Calculated properties

[optB88-vdW//r2SCAN+rVV10] clean TiN(100) surface, reaction C8H18O3P* + H2 → OctPO3H2 + H* at a full inhibitor layer of octylphosphonic acid (bound by OctPO3H2 → PC8H18O3* + ½ H2; 5.0 per nm²), 1.78 nm² cell (remark: r2SCAN+rVV10 missed its lab check on layers' densities and losses; the saddle may be that of another motion): activation barrier relative to the adsorbed state = 1.66 eV, apparent activation energy relative to the separated reactants = 1.58 eV
[r2SCAN+rVV10] amorphous HfO2 with 6.7 OH per nm², reaction O-[C6H11]* + MoO2Cl2 → O-MoOCl2(O[C6H11])* at a full inhibitor layer of 3-hexyne (bound by hexyne + H* → C6H11*; 2.5 per nm²), less one molecule per cell,, 1.19 nm² cell (remark: not checked against measurements; from a constrained structure, not a true saddle; one patch of a glass that a learned potential made): apparent activation energy relative to the separated reactants = 0.64 eV, activation barrier relative to the adsorbed state = 1.60 eV
[transition-state theory on r2SCAN+rVV10] bare tungsten(110), reaction Al(iBu)3 → C12H26Al* + H* (by C-H scission; Al(iBu)3 = triisobutylaluminium) at a full inhibitor layer of (dimethylamino)trimethylsilane (bound by SiMe3(NMe2) → SiC5H14N* + ½ H2; 2.0 per nm²), 1.48 nm² cell, gas at 10 Pa (remark: not checked against measurements; the inhibitors move aside, over an unknown barrier; with estimated vibrations): Arrhenius activation energy of the surface reaction starting from the adsorbed state at 250 °C = 1.38 eV, log10(ν / s⁻¹) of the reaction out of the adsorbed state at 250 °C = 11.8, log10 k_fwd (k_fwd in s⁻¹, adsorbed reactant) at 250 °C = -1.6, base-10 logarithm of the reverse rate coefficient in s⁻¹ at 250 °C = 2.2, log10 of the reaction probability at 250 °C = -14.0
[rev-vdW-DF2//r2SCAN+rVV10] amorphous SiO2 surface bearing 4.1 OH groups per nm², reaction C4H7O2* + H2 → nPrCOOH + H* at a full inhibitor layer of butanoic acid (bound by nPrCOOH + OH* → C4H7O2* + H2O; 3.4 per nm²), 1.45 nm² cell (remark: r2SCAN+rVV10 missed its lab check on layers' densities and losses; a lower path may exist; one patch of a glass that a learned potential made; the saddle covers only part of the step; the slab has a lower form): activation barrier relative to the adsorbed state = 1.49 eV, apparent activation energy relative to the separated reactants = 1.37 eV
[transition-state theory on rev-vdW-DF2//r2SCAN+rVV10] bare copper(111), (1-ethyl-1,4-cyclohexadiene)(ethylbenzene)ruthenium adsorbed on a full inhibitor layer of pyridine (bound by pyridine → C5H4N* + ½ H2; 4.7 per nm²), less one molecule per cell,, 1.48 nm² cell, gas at 10 Pa (remark: not checked against measurements; with estimated vibrations): common logarithm of the fraction of sites occupied by the intact molecule at equilibrium at 250 °C, disregarding reactions = -8.3
[transition-state theory on rev-vdW-DF2//r2SCAN+rVV10] bare Ru(0001), reaction HfCl4 → HfCl3* + Cl* at a full inhibitor layer of 1,3-diisopropylimidazol-2-ylidene (bound by IiPr → C9H15N2* + ½ H2; 1.9 per nm²), 1.57 nm² cell, gas at 10 Pa (remark: not checked against measurements; an unconfirmed saddle; the inhibitors move aside, over an unknown barrier; with estimated vibrations): log10(net TOF / s⁻¹) at 150 °C, without competing reactions = -14.2, log10(net TOF / s⁻¹) at 250 °C, without competing reactions = -11.6, log10(net TOF / s⁻¹) at 350 °C, without competing reactions = -10.3